crystal  space group  case  method  remark  result
LiBiS3  R-3c  -  PBEsol  -  density ρ 4.795 g/cm3; mean NN distance 2.428 Å; unit-cell edge length a 7.226 Å; length of lattice vector c 14.34 Å; mean S-site bond distance (CN = 3) 2.594 Å
NbW2ReS8  Pmm2  -0.8% uniaxial strain parallel to [001]  GFN1-xTB (tight binding)  doubtful: it relaxed to a cell whose proportions differ from the given one's by over 8%  mean atomic volume 16.4 Å³/atom
CdCl2-type NiCl2  R-3m  -3% biaxial strain in the (0001) plane  LDA (VWN)+U  -  magnetization M 0.67 Bohr magnetons per atom
alpha-cristobalite-like CO2  P41212  -  PBE  -  heat of formation -0.80 eV/atom
CdZn3SSe3  R3m  -2% uniaxial strain parallel to [1-100]  PBE0@PBE  -  theoretical electronic band gap 2.76 eV
CoNi3Si8  Cmmm  +0.8% uniaxial strain parallel to [010]  r2SCAN  -  mean atomic volume 12.8 Å³/atom
Sn2GeSi  P3m1  -  PBEsol  -  density of electronic states g(E) within roughly 0.2 eV on either side of the Fermi level 0.256 states/eV per atom
Al3B5N8  Cm  -  optB88-vdW  -  effective mass of electrons 0.42 m₀
SrCu2As2  P-3m1  -  r2SCAN  -  mean atomic volume 20.6 Å³/atom
Mo2CoS4  C2/m  (001) biaxial strain, ε∥ = +1.5%, ε⊥ = 0  PBEsol  -  mean NN distance 2.314 Å; shortest S nearest-neighbour distance 2.276 Å; longest S–neighbour distance in the first coordination sphere 2.580 Å
TiNF  F-43m  at the lattice parameters of HfNF  PBE  -  theoretical electronic band gap 1.42 eV
MgCdSn2O4  Pm  -  MACE-MPA-0+D3(BJ) (machine-learned potential)  -  mean atomic volume 16.3 Å³/atom